DFT results

When a Cl atom (in C2H6ClSi; bonded to Si, and to Ti of the surface) of reacted SiMe2Cl2 (split into C2H6ClSi (on Ti) and Cl (on Ti)) on clean (100) surface of TiN (coverage 0.86 per nm²) is calculated with r²SCAN+rVV10 (remark: other products may be lower), the bond length Cl-Si is 2.26 Å, the bond length Cl-Ti (to the surface) is 2.59 Å and the height above the adsorbate-free surface's top heavy atom is 2.5 Å. When an In atom (bonded to 6 O; 2.64 Å from the defect) at an O vacancy holding two H (charge +2; as one H on metal and a hydroxyl; the missing O was bonded to 1 In, 1 Ga and 1 Zn; nearest metals Zn at 1.9 Å, Ga at 2.1 Å, In at 2.9 Å, Ga at 3.3 Å and Ga at 3.3 Å) in amorphous 1:2:1 indium-gallium-zinc oxide is calculated with r²SCAN (remark: such values missed their lab check, which had only other elements; a learned potential made the glass), the quadrupole coupling C_Q of ¹¹⁵In is 207 MHz and the field-gradient asymmetry η is 0.86. When the etch step PF3(g) → F (on 1 Sn) + PF2 (on 1 O and 1 Sn) (PF3 breaking its P-F bond) on bare rutile SnO2(110) (1.29 nm² cell) is calculated with r²SCAN+rVV10 (remark: sensitive to the slab's thickness), the calculated gap of the thin slab with its surface states (before the step) is 1.39 eV, the calculated gap of the thin slab with its surface states (at the transition state) is 1.25 eV and the calculated gap of the thin slab with its surface states (with the products adsorbed) is 1.43 eV. We ran rev-vdW-DF2 on the band of the C-C stretch of CH3 bonded to C (mixed with the N-C stretch of CH2 bonded to C and N; the lower in wavenumber of 2 such; one mode per cell) at the reacting site after the step O-H* + Hf(NEtMe)4 → O-Hf(NEtMe)3* + HNEtMe on Si(100)-(2×1), with one OH and one H on each dimer, and every OH on the same side of the row (1.2 nm² cell) (remark: not checked against measurements; the product may have lower forms) and found that its infrared intensity (per cell, field normal to the surface) is 11 km/mol. When Hg on Ti's site in rutile TiO2 (space group P42/mnm) (net spin 0 μB at charge 0 and 1 μB at charge -1, in a metastable form at charge 0) is calculated with r²SCAN (remark: one charge is never the lowest (negative U); depends on the cell's size; the host also self-traps holes; such energies were too low in their lab check), the vertical photoionization energy (hole release from charge 0) is 1.09 eV. We ran r²SCAN on HSE06 geometries on the (C<sub>O</sub>–Mg<sub>Ga</sub>) defect complex in β-gallium oxide (space group #12) (charge +2, spin 1/2, on the O site with 3 Ga at a mean 1.91 Å and the Ga site with 6 O at a mean 2.00 Å, about C1 symmetry, nucleus: Ga with 5 O at 1.88 to 2.05 Å, 2.49 Å from the atom with the most spin) (remark: the isotropic part lacks core polarization; in a test radical the isotropic part was over 25% off the all-electron value) and found that its isotropic ⁶⁹Ga hyperfine coupling a is -34.4 MHz and its axial ⁶⁹Ga hyperfine coupling b (A∥ = a + 2b) is 6.69 MHz. When (CH3)2NNH2* dissociation to CH3N(CH2)NH2* + H* on O/Ru(0001) with 9.8 O atoms/nm² (periodic surface cell of 1.02 square nanometres) is calculated with optB88-vdW//rev-vdW-DF2 (remark: the same calculation in rev-vdW-DF2 missed its lab check on clean surfaces' barriers), the activation barrier from the adsorbed reactant is 1.17 eV and the energy of the transition state less that on the clean surface, both relative to the gas is 0.24 eV. We ran PBEsol on HSE06 geometries on the (B<sub>Si</sub>–Cl<sub>C</sub>) defect complex in 4H-silicon carbide (4H polytype, charge -1, spin 1/2, on the hexagonal site of C and the quasi-cubic site of Si, about C1 symmetry, nucleus: Si with 4 C at 1.88 to 1.90 Å, 2.67 Å from the atom with the most spin) and found that its net spin on the atom (in its Voronoi cell) is 0.054 electrons. When the (S<sub>O</sub>–Y<sub>Hf</sub>) defect complex in monoclinic hafnium oxide (space group #14) (charge 0, spin 1/2, on the O site with 3 Hf at a mean 2.08 Å, about C1 symmetry, nucleus: Hf with 6 O at 2.05 to 2.24 Å and 1 S at 2.44 Å, 2.44 Å from the atom with the most spin) is calculated with r²SCAN on HSE06 geometries (remark: this charge is never the stable one; the isotropic part lacks core polarization), the isotropic ¹⁷⁷Hf hyperfine coupling a is 7.61 MHz and the axial ¹⁷⁷Hf hyperfine coupling b (A∥ = a + 2b) is 2.86 MHz. We ran r²SCAN with a full core hole on the O atom (of those within 4 Å) whose 1s level changes most at an O vacancy (charge +2) in amorphous Ga-Zn oxide (Ga:Zn = 1:5) (remark: such values missed their lab check; a learned potential made the glass; some sites include a lasting rearrangement of the glass) and found that its shift of the onset of the O K-edge absorption (relative to the same atom without the defect, highest of 29 sites) is 0.43 eV, its scatter (1σ) of the shift of the onset of the O K-edge absorption (over 29 sites) is 0.38 eV, its shift of the onset of the O K-edge absorption (relative to the same atom without the defect, mean over the 5 sites where it's bonded to 1 Ga and 2 Zn) is -0.32 eV, its shift of the onset of the O K-edge absorption (relative to the same atom without the defect, mean over the 12 sites where it's bonded to 1 Ga and 3 Zn) is -0.22 eV, its shift of the onset of the O K-edge absorption (relative to the same atom without the defect, mean over the 3 sites where it's bonded to 3 Zn) is -0.53 eV and its shift of the onset of the O K-edge absorption (relative to the same atom without the defect, mean over the 7 sites where it's bonded to 4 Zn) is -0.01 eV. When atomic O adsorbed on Ir(211) precovered with 5.5 O per nm² (1.09 nm² cell) is calculated with rev-vdW-DF2 (remark: this method missed its lab check on clean surfaces), the formation energy (against H2O(g) and H2(g)) is 0.93 eV and the change in adsorption energy from the clean surface (positive if weaker) is 1.13 eV. We ran rev-vdW-DF2 on an ordered monolayer of the alkyne C10H18 (R-C≡CH → RCC* + ½ H2, R = octyl) on unmodified nickel (111) (4.81 molecules per nm², 1 per cell) (remark: this kind of calculation missed its lab check; such changes were mostly too negative) and found that its change in work function on coating is -1.51 eV.